DFT results

Within GGA-PBEsol, Cu substituting for Mn in TiMnRh2 [P4/mmm, tetragonal] (1 in 8) is found to have a DOS within ~0.4 eV of EF of 0.506 states/eV per atom, an electron spin polarization in an energy window around EF of 14.40 %, a total spin moment ms of the cell of 33.84 μB and a max. atomic spin moment ms of 3.825 μB.
Sn4S5SeTe2 [Pm] was studied in LDA, where its DOS within ~0.4 eV of EF equals 0.240 states/eV per atom.
ordered Hf2.5Zr0.5PAs [Amm2, orthorhombic] was studied in MS0, where its DOS within ~0.4 eV of EF equals 0.533 states/eV per atom.
Within mBEEF, ScPtCuSn [F-43m, cubic] is found to have a DOS within ~0.4 eV of EF of 0.319 states/eV per atom.
ordered Fe2CoSi0.5Ge0.5 [P-4m2, tetragonal] was studied in r²SCAN, where its DOS within ~0.4 eV of EF equals 0.579 states/eV per atom, its electron spin polarization in an energy window around EF equals -27.91 %, its max. atomic spin moment ms equals 2.880 μB and its E_mix (ref. Fe2CoGe and Fe2CoSi, both F-43m) equals 4.337 meV/atom.
SrMg2Zn2In2 [R-3m, rhombohedral] was studied in HSE12s, where its DOS within ~0.4 eV of EF equals 0.272 states/eV per atom.
N substituting for C (next to 3 Hf and 3 W) in HfWNbC3 [P3m1, trigonal] (8.33% N) was studied in GGA-PBEsol, where its DOS within ~0.4 eV of EF equals 0.322 states/eV per atom.
Hf substituting for Zr in Sc2ZrAl6 [P6/mmm, hexagonal] (1 in 6) was studied in GGA-PBEsol, where its DOS within ~0.4 eV of EF equals 0.378 states/eV per atom.
Within HSE, Ni substituting for Pt in PtPd3Al3Si [R3, rhombohedral] (1 in 4) is found to have a DOS within ~0.4 eV of EF of 0.181 states/eV per atom.
Within HSE, K substituting for Sr in Sr3Pt [P312, trigonal] (1 in 18) is found to have a DOS within ~0.4 eV of EF of 0.463 states/eV per atom.
Within HSEsol, a neutral Zr vacancy (3-fold site) in Zr4ZnO2 [P21/m] (28-atom cell) is found to have a DOS within ~0.4 eV of EF of 0.361 states/eV per atom.
Within r²SCAN, ordered Ta0.5Nb0.5W2 [P-3m1, trigonal] is found to have a DOS within ~0.4 eV of EF of 0.478 states/eV per atom.
Within HSEsol, Cu substituting for Mg in MgZrPtPd [F-43m, cubic] (1 in 8) is found to have a DOS within ~0.4 eV of EF of 0.476 states/eV per atom.
Ta substituting for Au in beta-Ti3Au (1 in 8) was studied in r²SCAN+SOC, where its DOS within ~0.4 eV of EF equals 1.150 states/eV per atom.
rock-salt tantalum carbide [Fm-3m, cubic] was studied in r²SCAN, where its DOS within ~0.4 eV of EF equals 0.304 states/eV per atom.
As substituting for Si (4-fold site) in La2Cu4ZnSi3 [C222] (1 in 9) was studied in r²SCAN, where its DOS within ~0.4 eV of EF equals 0.396 states/eV per atom.
Ba3CaNi [R-3m] was studied in GGA-PBEsol, where its DOS within ~0.4 eV of EF equals 0.888 states/eV per atom.
Within HSE, Ce substituting for La (16-fold site) in La3Ir7Pt2 [C2/m, monoclinic] (1 in 9) is found to have a DOS within ~0.4 eV of EF of 0.553 states/eV per atom.
Within vdW-DF3-opt2, Ba2Pt5Cu5 [Pmmm, orthorhombic] is found to have a DOS within ~0.4 eV of EF of 0.409 states/eV per atom.
Within r²SCAN, the neutral Ga vacancy in Mg4RhGa [I4/mcm, tetragonal] (24-atom cell) is found to have a DOS within ~0.4 eV of EF of 0.390 states/eV per atom.
Within r²SCAN+D3(BJ), the neutral Ca vacancy in CaLa2Zn [P4/mmm, tetragonal] (32-atom cell) is found to have a DOS within ~0.4 eV of EF of 1.081 states/eV per atom.
Within r²SCAN+D3(BJ), ordered PdAl0.875Ga0.125 [Cmmm, orthorhombic] (middle pair) is found to have a DOS within ~0.4 eV of EF of 0.319 states/eV per atom and a binding energy Eb of the defect pair (negative for attraction) of 0.001 eV.
Within r²SCAN, a neutral Sn vacancy in a sheet of NbSn2S6 (36-atom cell) is found to have a DOS within ~0.4 eV of EF of 0.353 states/eV per atom.
BaSrAg2Zn2 [P-3m1] was studied in HSE12s, where its DOS within ~0.4 eV of EF equals 0.607 states/eV per atom.